Simulation summary

Pb3Be2S5 (C2/m); hybrid DFT (HSE06); mean distance from the Be site to its 6 nearest neighbours 2.548 Å